r2SCAN meta-GGA predicts that Ir<sub>4</sub>Mn<sub>5</sub>NaAs in P4/nmm has a bulk modulus B of 96 GPa.

r²SCAN+D4 gives 1T-germanium ditelluride in P-3m1 a bulk modulus B of 27 GPa.

r2SCAN meta-GGA predicts that AlBeZnCuTe<sub>4</sub> in I-4 has a bulk modulus B of 55 GPa.

r2SCAN meta-GGA gives AcBa<sub>2</sub>SF<sub>5</sub> in P4/nmm a bulk modulus B of 71 GPa.

r²SCAN+rVV10 gives ordered In<sub>0.25</sub>Al<sub>0.75</sub>Sb in Pmm2 a bulk modulus B of 54 GPa.

r²SCAN+U gives W<sub>2</sub>Al<sub>2</sub>Cu<sub>3</sub>O<sub>12</sub> in Pn-3 a bulk modulus B of 230 GPa.

r2SCAN meta-GGA predicts that Al<sub>39</sub>Ti<sub>19</sub>Sc<sub>2</sub> in Pmmm has a bulk modulus B of 113 GPa.

r2SCAN meta-GGA gives Bi<sub>2</sub>Sr<sub>4</sub>O<sub>9</sub> in P2<sub>1</sub>/c a bulk modulus B of 106 GPa.

r2SCAN meta-GGA gives Mg2GaPN4 in Pmn21 a bulk modulus B of 171 GPa.

r2SCAN meta-GGA gives Bi<sub>2</sub>Te<sub>3</sub>O<sub>12</sub> in C2/c a bulk modulus B of 84 GPa.

r2SCAN meta-GGA gives Zr2AlC MAX phase in P63/mmc a bulk modulus B of 132 GPa.

r²SCAN+rVV10 predicts that NaZn3GaTeSe4 in #19 has a bulk modulus B of 49 GPa.

r2SCAN meta-GGA predicts that CsSbSe<sub>2</sub> in P2<sub>1</sub>/c has a bulk modulus B of 16 GPa.

r2SCAN meta-GGA predicts that TlPt3O4 in Fm-3m has a bulk modulus B of 179 GPa.

r2SCAN meta-GGA predicts that WMgSiO<sub>6</sub> in P312 has a bulk modulus B of 261 GPa.

r2SCAN meta-GGA gives InMgLa in P-62m a bulk modulus B of 49 GPa.

r²SCAN+rVV10 gives Hg<sub>3</sub>TeSe<sub>2</sub> in Cc a bulk modulus B of 49 GPa.

r²SCAN+rVV10 gives scheelite-type PuGeO<sub>4</sub> a bulk modulus B of 201 GPa.

r2SCAN meta-GGA predicts that Li2Zr5N6 in R-3m has a bulk modulus B of 202 GPa.

r2SCAN meta-GGA predicts that Cu<sub>3</sub>Bi<sub>2</sub>LaO<sub>3</sub>Se<sub>3</sub> in Pmmn has a bulk modulus B of 83 GPa.

DFT (PBEsol) gives BePt<sub>4</sub>Ge<sub>2</sub>Si in P2<sub>1</sub> a bulk modulus B of 182 GPa.

r2SCAN meta-GGA gives Zn2(NH2)F3 in P21/m a bulk modulus B of 56 GPa.

r2SCAN meta-GGA predicts that PbAg<sub>2</sub>Se<sub>3</sub> in Cc has a bulk modulus B of 40 GPa.

r²SCAN+rVV10 predicts that Mg17OsS18 in P4/mmm has a bulk modulus B of 85 GPa.

r2SCAN meta-GGA predicts that AlKSe<sub>2</sub> in I4/mcm has a bulk modulus B of 28 GPa.

r2SCAN meta-GGA predicts that Au<sub>5</sub>Os<sub>4</sub>Re<sub>5</sub>Hf<sub>12</sub> in Cmmm has a bulk modulus B of 204 GPa.

r2SCAN meta-GGA gives Tc<sub>3</sub>V<sub>2</sub>Ti in P4/mmm a bulk modulus B of 251 GPa.

r2SCAN meta-GGA predicts that Li3GaN2 in Ia-3 has a bulk modulus B of 108 GPa.

r2SCAN meta-GGA gives Al<sub>2</sub>Ge<sub>2</sub>O<sub>7</sub> in P-1 a bulk modulus B of 236 GPa.

r2SCAN meta-GGA predicts that Cd2Ti4N3 in R-3m has a bulk modulus B of 162 GPa.

r²SCAN+rVV10 gives MgBiSrSbO<sub>6</sub> in R3 a bulk modulus B of 122 GPa.

r2SCAN meta-GGA gives Zn<sub>4</sub>MgCu<sub>4</sub>Li<sub>6</sub>Si<sub>5</sub>S<sub>20</sub> in I-4 a bulk modulus B of 62 GPa.